First-principles data

* tetragonal CaNbRh2 (110) [P4/mmm], 8.9 Å thick film: DFT-HSE06 E_vac − E_F 3.63 eV